{"formula": "amorphous SiO2 surface with an OH density of 4.1 nm⁻²", "case": "reaction CF3COOH → O2CCF3* + H* (opening one of the surface's Si-O bonds), 1.45 nm² cell, gas at 10 Pa", "xc": "transition-state theory on r²SCAN+rVV10", "remark": "this method missed its lab check on sticking probabilities; a lower path may exist; one patch of a glass that a learned potential made; the product can fall back, so it assumes a further step that takes 1 s; the slab has a lower form; with estimated vibrations", "log10 of the net rate per site in s⁻¹ at 150 °C, ignoring competing reactions": -7.9, "log10 of the net rate per site in s⁻¹ at 250 °C, ignoring competing reactions": -9.0, "log10 of the net rate per site in s⁻¹ at 350 °C, ignoring competing reactions": -10.0, "log10 of the net rate per site in s⁻¹ at 450 °C, ignoring competing reactions": -10.7}
{"formula": "single Cu atom on freestanding 1H-WSe2 monolayer with one Se vacancy in the top Se layer", "xc": "RPBE on r²SCAN+rVV10 geometries", "remark": "the same calculation in r2SCAN+rVV10 missed its lab check", "−ΔE_ads at the most stable site, relative to the free atom [eV]": 2.17, "energy at the most stable site relative to an adatom on the pristine sheet [eV]": -1.72}
{"formula": "β-Si3N4(0001) surface with 6.0 NH2/nm² and 6.0 NH/nm²", "case": "reaction N-SiH2I* + NH3 → N-SiH2(NH2)* + HI (co-reactant's ligand exchange; following N-H* + SiH2I2 → N-SiH2I* + HI; the grafted Si is bonded to one NH of the surface), 1.50 nm² cell", "xc": "ωB97M-V//r²SCAN+rVV10", "remark": "r2SCAN+rVV10 missed its lab check on barriers", "activation energy from the adsorbed state [eV]": 0.41, "apparent activation energy (TS relative to the separated reactants) [eV]": 0.10, "reverse reaction barrier relative to the adsorbed product state [eV]": 0.63, "overall kinetic barrier for reaction and desorption (largest cumulative climb between any state and a later one) [eV]": 0.98}
{"formula": "bare Ru(0001)", "case": "band of the C-C stretch of CH3 bonded to C (mixed with the skeletal bend at Ru bonded to C and 9 Ru; one mode per cell) at the reacting site before the step Et* + H* → C2H6 (earlier: C2H6 dissociates at a bond to H), 1.0 nm² cell", "xc": "r²SCAN+rVV10", "mean bond distance of the stretching bonds [Å]": 1.535, "k_∥ (Cartesian, interatomic, along the bond) [eV/Å²]": 15.5, "relative contribution of the named vibration to the band [%]": 61}
{"formula": "the reaction CH3CH(CH3)NH2* → CH3CH(CH3)NH* + H* on Al-terminated θ-CuAl2(001)", "xc": "harmonic transition-state theory on optB88-vdW//rev-vdW-DF2", "remark": "the same calculation in rev-vdW-DF2 missed its lab check on barriers", "200 °C forward rate constant, log10(k/s⁻¹)": 6.0, "300 °C forward rate constant, log10(k/s⁻¹)": 7.3, "400 °C forward rate constant, log10(k/s⁻¹)": 8.2, "log10 of the reverse rate coefficient in s⁻¹ per surface site at 300 °C, for unit coverages of the reacting species": 2.0, "log10 of the probability of reaction per surface impingement from the gas at 300 °C": -0.2}
{"formula": "H2O2 on fluorinated wurtzite ZnO(10-10), surface F density 11.9 × 10¹⁴ cm⁻²", "case": "coverage 0.75 per nm², intact", "xc": "r²SCAN+rVV10", "remark": "the surface is metastable, as it has a lower form", "shortest bond from adsorbate O to surface Zn [Å]": 2.15, "minimum H···O distance of the O–H···O hydrogen bonds donated by the adsorbate [Å]": 1.54, "maximum change in O–H bond length upon adsorption [Å]": 0.062, "largest change in d(O–O) from the free to the adsorbed molecule [Å]": 0.005}
{"formula": "silicon (Si)", "sg": "No. 227", "case": "substitutional Ni on the Si site at the 90° Shockley partial dislocation, Burgers vector 1/6⟨112⟩, line along ⟨110⟩, glide plane (111), core structure: glide set, with the double-period reconstruction, one defect per 15.4 Å of line", "xc": "r2SCAN", "d_NN(Ni) at the dislocation core, q = 0 [Å]": 2.22, "Loewdin partial charge of the nickel atom at the dislocation core, for overall defect charge 0 [e]": 0.53, "distance r from the core center, most stable site, charge state 0 [Å]": 0.9, "ΔV/V (Voronoi) of its most favorable site in the clean core (q = 0) [%]": 0.8}
{"formula": "e + GaH3(CO) → H + GaH2(CO)+ + 2e (dissociative ionization, gas phase)", "xc": "r²SCAN-D4//ωB97X-D3(BJ)", "remark": "not checked against measurements", "reaction threshold energy from thermochemistry at 0 K [eV]": 10.04}
{"formula": "a free-standing (101) film of 5 cation layers cut from tetragonal (P42/nmc) ZrO2", "case": "indexed on a 3.6 × 3.6 × 5.2 Å cell, with 1 × (3 O replaced by 2 N) on each face per 45 Å² cell", "xc": "r²SCAN+rVV10", "remark": "not checked against measurements; it may have no barrier to the lower form; only metastable; the k-mesh can miss a band edge", "ionization energy of the surface with the higher vacuum level [eV]": 6.24, "E_vac − E_VBM at the surface with the lower E_vac [eV]": 5.89, "higher-vacuum-level-side electron affinity [eV]": 2.55, "EA (lower-vacuum-level face) [eV]": 2.20, "computed VBM–CBM gap (counting any surface states) [eV]": 3.69}
{"formula": "atomic F adsorbed on a free monolayer of h-BN", "case": "coverage 0.74 per nm²", "xc": "RPBE-D3//r²SCAN+rVV10", "remark": "not checked against measurements; the gap nearly closes, so it's sensitive to the cell and method", "adsorption energy E_ads (negative = exothermic) [eV]": -1.67, "adsorption energy with respect to 1/2 F2(g) [eV]": -0.69}
{"formula": "Σ13 (431)[-111] symmetric tilt grain boundary in fluorite CoSi2", "xc": "PBEsol", "remark": "not checked against measurements; may include another fault beside the boundary; a lower structure may exist", "W_sep [J/m²]": 3.12}
{"formula": "Si27C18O45H54 supercell representing low-k OSG (SiCOH) with 2 terminal methyls per 3 Si", "case": "reaction Si-O + HBr → Si-Br + H-O of one molecule with one Si-O bond, at one 1.65 Å bond picked for a low transition state, with the attacked Si bonded to 3 O and 1 C, and the leaving O to 2 Si at an angle of 127° to the bond", "xc": "r²SCAN+rVV10", "remark": "this method missed its lab check on reaction energies; the glass is a bond-switching model", "free energy change of the reaction at 25 °C with every gaseous species at 1 bar [eV]": 0.64, "free energy change of the reaction at 400 °C with every gaseous species at 1 bar [eV]": 1.19, "free energy change of the reaction at 900 °C with every gaseous species at 1 bar [eV]": 1.87}
{"formula": "Br loss from AlBr3⁺ to give AlBr2⁺ in the gas phase", "xc": "ωB97M-V//ωB97X-D3(BJ)", "remark": "not checked against measurements", "dissociation energy at 0 K [eV]": 1.22}
{"formula": "LaCu2Sn2", "sg": "P4/nmm", "case": "r2SCAN structure", "xc": "r²SCAN + Boltzmann transport with a constant mean free path", "remark": "not checked against measurements", "transverse orbital magnetoresistance ratio averaged over three axes for field times mean free path of 100 T nm [%]": 4.4, "transverse orbital magnetoresistance ratio averaged over three axes for field times mean free path of 1000 T nm [%]": 73, "orbital Δρ_∥/ρ_0 averaged over three axes at Bℓ = 100 T·nm [%]": 2.4, "orbital Δρ_∥/ρ_0 averaged over three axes at Bℓ = 1000 T·nm [%]": 31}
{"formula": "MoP", "sg": "P-6m2", "case": "free-standing 0.8 nm thick (0001) film, 5 atomic layers, both faces Mo-terminated, with 5.5 F atoms/nm² adsorbed in an ordered layer on the top face, 300 K, current along [1-100]", "xc": "PBEsol + non-self-consistent spin-orbit coupling on rescaled r²SCAN geometries", "remark": "not checked against measurements", "width-normalised ballistic conductance for a chemical potential shift of -0.2 eV [G₀/nm]": 8.67, "width-normalised ballistic conductance for a chemical potential shift of -0.1 eV [G₀/nm]": 7.52, "width-normalised ballistic conductance for a chemical potential shift of +0.1 eV [G₀/nm]": 6.45, "width-normalised ballistic conductance for a chemical potential shift of +0.2 eV [G₀/nm]": 5.97}
{"formula": "amorphous InGaZnO4", "case": "O atom (neighbours Ga at 1.89 Å (which has 4 O), Ga at 2.05 Å (5 O), In at 2.32 Å (5 O), In at 2.35 Å (5 O); 2.8 Å from the defect) at an O vacancy (charge 0; the missing O was bonded to 3 In and 1 Zn; nearest metals Zn at 1.6 Å, In at 1.6 Å, In at 2.3 Å, In at 2.5 Å and Ga at 3.6 Å), 1 eV broadening, energy scale calibrated to ZnO's measured peak", "xc": "r²SCAN with half a core hole", "remark": "not checked against measurements; a learned potential made the glass", "absolute height of the 1st of 2 peaks in the oxygen K-edge absorption spectrum [Mb]": 1.35, "maximum cross-section σ_max of O K-edge absorption peak 2 of 2 [Mb]": 0.86}
{"formula": "aqueous cleavage of the Si-O bond of Si(CH2NH2)(OH)2-OSiH3 (a cluster model of a low-k film or a silane's monolayer) by HF with H3O⁺", "case": "3 further explicit waters, etchant at 1 mol/L, its parts already together, associative path", "xc": "ωB97M-V/SMD//B3LYP-D4", "remark": "this method missed its lab check; in ωB97M-V/SMD it lies below a neighboring minimum, so is no barrier from that side", "ΔG of TS2 vs. separated reactants (H transfer, 25 °C) [kJ mol⁻¹]": -60.7}
{"formula": "monoclinic HfO2", "sg": "P21/c", "case": "N on O's site next to interstitial H, charge +1, spin 1/2, on the O site with 3 Hf at a mean 2.08 Å, about C1 symmetry", "xc": "DD-PBE0 on HSE06 geometries", "remark": "this charge is never the stable one", "total hydrogen spin population [electrons]": 0.04, "total hafnium spin population [electrons]": 0.01, "total nitrogen spin population [electrons]": 0.71, "total oxygen spin population [electrons]": 0.24}
{"formula": "bare Cu(111)", "case": "reaction Hf(NEtMe)4 → C12H31HfN4* + H* (by C-H scission; Hf(NEtMe)4 = tetrakis(ethylmethylamido)hafnium) at a full inhibitor layer of pyridine (bound by pyridine → C5H4N* + ½ H2; 4.7 per nm²), less one molecule per cell,, 1.48 nm² cell, gas at 10 Pa", "xc": "transition-state theory on rev-vdW-DF2//r²SCAN+rVV10", "remark": "not checked against measurements; with estimated vibrations", "Arrhenius activation energy E_a with the adsorbed state as initial state, T = 250 °C [eV]": 1.78, "log10 of the rate constant from the adsorbed state in s⁻¹ at 250 °C": -4.7, "log10 of the backward rate constant (s⁻¹) at 250 °C": 8.3, "log10 of the reactive uptake coefficient at 250 °C": -17.7}
{"formula": "scission of surface-bound CHNCH into surface-bound HCN and CH on the Al/Ir termination of IrAl(110)", "xc": "rev-vdW-DF2", "remark": "not checked against measurements", "energy change of the surface reaction, each species adsorbed on its own [eV]": 0.44}
{"formula": "amorphous In-Zn oxide (In:Zn = 2:1)", "case": "Zn atom (bonded to 4 O at 1.92 to 2.05 Å), defect-free, quenched sample 1", "xc": "LAK on r²SCAN geometries", "remark": "such values missed their lab check; a learned potential made the glass", "⁶⁷Zn C_Q [MHz]": -19.5}
{"formula": "rutile TiO2 with 2 La for Ti and 2 interstitial Li in 8 formula units", "case": "lowest arrangement found, stress-free, space group Ima2, the ideal rutile cell's axes a ≤ b, single domain at 0 K and fixed strain", "xc": "r²SCAN+rVV10 with PBEsol's Born charges and ε∞", "remark": "this method missed its lab check; the cell is polar, so this may be a frozen ferroelectric's response; undoped rutile TiO2 comes out much too soft", "average static dielectric constant": 30.0, "static dielectric tensor component ε_aa": 34.7, "static κ along the b axis": 34.7, "static dielectric tensor component ε_cc": 20.8}
{"formula": "amorphous oxide of In and Ga in the atomic ratio 2:1", "case": "Ga atom (bonded to 6 O at 1.94 to 2.11 Å), defect-free, quenched sample 2", "xc": "r²SCAN with semicore states", "remark": "such values missed their lab check; a learned potential made the glass", "⁷¹Ga QCC (C_Q) [MHz]": 18.4}
{"formula": "Al(CH3)Cl2* → Al(CH3)Cl* + Cl* on Mo(321)", "xc": "rev-vdW-DF2", "remark": "this method missed its lab check; the saddle is mainly another motion than the bond's breaking; further bonds break past the saddle", "forward activation barrier from the adsorbed reactant [eV]": 0.01, "E_TS relative to the gas-phase reactant [eV]": -3.11}
{"formula": "hexagonal cadmium selenide", "case": "phosphorus replacing cadmium, in the growth that favours it most, with chemical potentials relative to the elements of 0 eV for P and -1.15 eV for Cd", "xc": "r²SCAN+rVV10 with HSE06 band edges", "remark": "not checked against measurements", "formation energy (charge +2, Fermi level at VBM) [eV]": 0.65, "formation energy (charge +1, Fermi level at VBM) [eV]": 0.89, "formation energy (charge 0, Fermi level at VBM) [eV]": 2.38, "formation energy (charge -1, Fermi level at VBM) [eV]": 4.27, "formation energy (E_F = E_g/2) [eV]": 1.68}
{"formula": "Si2H6/Ge(100)-p(2×2), clean surface with buckled dimers", "case": "coverage 0.78 per nm², reacted: split into 2 × SiH3 (on Ge), 1 Si-Si bond opened", "xc": "r²SCAN+rVV10", "remark": "this method missed its lab check; other products may be lower", "adsorption energy of the reacted state relative to the gas-phase molecule (negative if exothermic) [eV]": -1.98}
{"formula": "TiAl3", "sg": "I4/mmm", "case": "Co migration by the vacancy mechanism, on Al's site, paired with a vacancy of Al", "xc": "PBEsol on r²SCAN geometries", "remark": "the same calculation in r2SCAN missed its lab check", "diffusion activation energy at constant vacancy concentration [eV]": 0.94}
{"formula": "initially bare (110)-oriented rutile TiO2 after replacement of 7.8 × 10¹⁴ O atoms/cm² with 2 F per atom removed", "case": "reaction O(surface) + F2(g) → 2 F(surface) + 1/2 O2(g), 1.15 nm² cell", "xc": "rev-vdW-DF2//r²SCAN+rVV10", "remark": "not checked against measurements; a rebuilt layer, which a real surface needn't reach; sensitive to the slab's thickness", "integral reaction energy at this coverage, averaged from zero coverage [eV]": -4.21}
{"formula": "intermediate in the aqueous cleavage of the Sc-O bond of Sc(OH)F(H2O)-OSc(OH)2(H2O) (a cluster model of Sc2O3) by HF with H3O⁺", "case": "3 further explicit waters, etchant at 1 mol/L, its parts already together, a path on which the metal first binds the new group; at this point: with the bond whole and a new group other than water on the metal", "xc": "ωB97M-V/SMD//B3LYP-D4", "Wiberg bond index of the Sc–O bond to the leaving group": 0.39, "IAO-derived charge of the scandium center [e]": 1.44, "IAO-derived partial atomic charge on the O being displaced [e]": -0.83}
{"formula": "gaseous 2,2,2-trifluoroethanol (CF3CH2OH)", "case": "C atom (bonded to 3 F and C), isolated molecule", "xc": "HSE06 ΔSCF on r²SCAN+rVV10 geometries", "C 1s XPS binding energy on the vacuum scale with single-line experimental calibration [eV]": 298.72, "ΔBE(C 1s) vs. gas-phase CH4 (reference C bonded to 4 H) [eV]": 7.88}
{"formula": "anatase TiO2 with 2 La for Ti and 1 O vacancy in 16 formula units", "case": "lowest arrangement found, stress-free, space group P1", "xc": "r²SCAN+rVV10", "remark": "not checked against measurements; the anatase cell is partly reconstructed", "avg. bond distance for Ti [Å]": 1.938, "effective coordination number (ECoN) of Ti": 5.6, "avg. bond distance for La [Å]": 2.368, "effective coordination number (ECoN) of La": 5.7}
{"formula": "gaseous Rh(cod)", "case": "name: (1,5-cyclooctadiene)rhodium", "xc": "B2GP-PLYP-D3(BJ)//ωB97X-D3(BJ)", "remark": "not checked against measurements", "vertical ionisation energy (VIE) [eV]": 6.09, "adiabatic ionisation potential (AIP) [eV]": 5.95}